We ran r2SCAN meta-GGA on Zn on Ga's site next to interstitial H in zinc-blende GaP (F-43m) (charge 0, C3v symmetry, atom: the defect's H, with 1 P and 1 Zn as neighbours) and found that its bond angle θ(P-H-Zn) is 179 degrees.